Calculated properties

formula & space group & case & functional & result \\
\hline
rock-salt MgSe & Fm-3m & +1.8% shear strain between [110] and [001] & PET-OMAD-S (machine-learned potential) & strain energy E$_{s}$ 0.823 meV/atom; shearing stress 0.720 GPa \\
Ga$_{2}$AuAgSe$_{4}$ & P2/m, monoclinic & - & DFT (PBEsol) & bulk elastic modulus 9 GPa \\